First-principles data

tetragonal (P42/nmc) phase of Hf0.5Zr0.5O2 doped with Ni on 9.38% of cation sites, with 4.69% of the O sites vacant for charge compensation, cell and ions relaxed to zero stress, single Zr15Hf14Ni3O61 SQS cell; DFT-r2SCAN (remark: not checked against measurements; the tetragonal cell is distorted, and is tetragonal only on average; the atoms moved further after the cell was relaxed, which leaves some stress); tr(ε∞)/3: 4.86
Sn(NMe2)4 adsorbed on bare anatase TiO2(101), not dissociated, surface concentration 0.52E14 cm-2; r2SCAN+rVV10; adsorption-induced deformation energy of the surface: 0.63 eV; distortion energy of the adsorbate, E_dist,ads: 0.83 eV; ΔE_int of the deformed adsorbate and slab: -3.96 eV; dispersion component of the adsorption energy from the nonlocal correlation functional: -0.93 eV
the gas-phase reaction AlH2(NiPr2) → AlH3 + iPrN=CMe2; CCSD(T)//PBE0-D3(BJ) (remark: not checked against measurements; the saddle lies below the separated products); HTS − H_reactants at 298 K, single step: 130.4 kJ mol⁻¹
H–Si(100)(2×1) with one Si–H bond per dimer atom, gain peak (mostly the umbrella of CH3 bonded to C) in the infrared difference spectrum (after less before, reacting groups only, field normal to the surface, 20 cm-1 line width) of the step Si-H* + Hf(NEtMe)4 → Si-NEtMe* + HfH(NEtMe)3, cell covering 1.2 square nanometres; r2SCAN+rVV10 (remark: not checked against measurements; this method's intensities are noisy on Si and Ge, and weak ones by twofold or more; the product may have lower forms); integrated absorption intensity A gained per cell, as for one IR line of equal height: 16 km/mol